Computed values

## AcSBr (Pbca, orthorhombic)
r²SCAN+rVV10 results
theoretical band gap: 3.55 eV